Computed values

Ir4Cu3Al (I4/mmm, no. 139); PET-OMAD-S (machine-learned potential); formation energy -0.02 eV per atom
Li4Ta3NbO12 (Im-3m, no. 229); r2SCAN; formation energy -2.77 eV per atom
Tl2CaPbBr6 (Fm-3m); PET-OMAD-S (machine-learned potential); formation energy -1.20 eV per atom
LaRhZn (P-62m); HSE06 (remark: doubtful: it includes the strain energy of another functional's geometry); formation energy -0.77 eV per atom
MnFeGe (Pmmn, no. 59); optB88-vdW (remark: doubtful: it includes the strain energy of another functional's geometry); formation energy -0.02 eV per atom
CoNi5 (P-62m, no. 189); r2SCAN; formation energy 0.02 eV per atom
Mg2Cd3AuCu2 (C222); vdW-DF-C09; formation energy -0.10 eV per atom
FeNiPt2 (P-1, no. 2); PET-OMat-S (machine-learned potential); formation energy -0.18 eV per atom
Ir3Au5 (P4/mmm, no. 123); r2SCAN+rVV10 (remark: doubtful: it includes the strain energy of another functional's geometry); formation energy 0.42 eV per atom
MnAu5Ag2 (I4/mmm); SevenNet-0 (machine-learned potential); formation energy -0.05 eV per atom
Y2Mn3OsSi4 (P-4m2, no. 115); PBEsol; formation energy -0.70 eV per atom
Y2OsPt3Si4 (P-4m2, no. 115); r2SCAN; formation energy -1.12 eV per atom
AuPbAs (P213, no. 198); PET-OMAD-S (machine-learned potential); formation energy -0.01 eV per atom
MgGeP2 (Amm2, no. 38); PET-OMat-S (machine-learned potential); formation energy -0.21 eV per atom
ScAgMo2O8 (P-3m1); HSE06; formation energy -2.12 eV per atom
Sr3Ga2O6 (R-3c, no. 167); MACE-MPA-0 (machine-learned potential); formation energy -2.47 eV per atom
Ge2O3 (R-3, no. 148); r2SCAN+rVV10 (remark: doubtful: it includes the strain energy of another functional's geometry); formation energy -1.64 eV per atom
RuCo2AlC (P4/mmm, no. 123); optPBE-vdW; formation energy -0.21 eV per atom
Ge2Si3C2 (R3m, no. 160); PET-OMat-S (machine-learned potential); formation energy 0.39 eV per atom
Ba2MgSeO6 (Fm-3m, no. 225); PBEsol; formation energy -2.19 eV per atom
ScAl2SiNO (R-3m, no. 166); LDA (remark: doubtful: it includes the strain energy of another functional's geometry); formation energy -1.61 eV per atom
CoNiCuAl2 (P3m1, no. 156); PET-OMat-S (machine-learned potential); formation energy -0.27 eV per atom
Mg3VO4 (Cmmm); revTPSS (remark: doubtful: it includes the strain energy of another functional's geometry); formation energy -2.53 eV per atom
Ag2HgSiSe3Te (Cm, no. 8); WC (remark: doubtful: it includes the strain energy of another functional's geometry); formation energy -0.18 eV per atom
Ac2Sc4O8IBr (I4/mmm, no. 139); MACE-MPA-0+D3(BJ) (machine-learned potential); formation energy -3.20 eV per atom
Sc2S2Se (R3m, no. 160); HSE06+D3(BJ); formation energy -2.13 eV per atom
Fe3CuPtNi7 (Pmmm, no. 47); PET-OMat-S (machine-learned potential); formation energy -0.09 eV per atom
TaVGe (P-62m, no. 189); HSE06 (remark: doubtful); formation energy -0.57 eV per atom
Li6PS5Cl (F-43m); HSE06; formation energy -1.19 eV per atom
C6Al2Cl10N2Te4 (P-1, no. 2); r2SCAN+D3(BJ); formation energy -0.57 eV per atom
Au3Ag6Sn2Bi (P3m1, no. 156); r2SCAN+rVV10; formation energy 0.06 eV per atom
Fe6ZnSi (R-3m, no. 166); LDA (remark: doubtful: it includes the strain energy of another functional's geometry); formation energy -0.11 eV per atom